crystal, system, functional, remark, uptake-rate ratio of hydrogen-passivated silicon to SiO2 at 150 °C (log10 scale), uptake-rate ratio of hydrogen-passivated silicon to SiO2 at 250 °C (log10 scale), uptake-rate ratio of hydrogen-passivated silicon to SiO2 at 350 °C (log10 scale)
"hydrogen-terminated silicon (100) (2×1, one hydrogen per dimer atom) compared to amorphous SiO2 with 4.1 OH groups per square nanometer", "initial uptake of dimethylbis(methylcyclopentadienyl)hafnium with no inhibitor, precursor partial pressure 10 Pa", transition-state theory on optB88-vdW//r2SCAN+rVV10 (no better than guessing on published processes), "r2SCAN+rVV10 missed its lab check on sticking probabilities; first steps on ideal surfaces, not a film's selectivity; one patch of a glass that a learned potential made; the slab has a lower form; this approach missed its lab check on selectivity", -10.1, -9.3, -8.3